Compound & Case & Method & Remark & Minimum fluorine–nitrogen separation r$_{min}$ [angstrom] & Bond-stretching force constant k between F and its nearest N neighbor [eV/Å²] & Minimum fluorine–boron separation r$_{min}$ [angstrom] & Bond-stretching force constant k between F and its nearest B neighbor [eV/Å²] & d(F–N) for the 2nd closest N atom [angstrom] & Bond-stretching force constant between fluorine and its 2nd closest nitrogen atom [eV/Å²] \\
\hline
c-boron nitride & $\mathrm{F_{i}}$ center, net charge +1 e & PBEsol & from a small supercell, whose images affect the defect strongly & 1.38 & 24.8 & 1.38 & 22.4 & 1.88 & 17.0 \\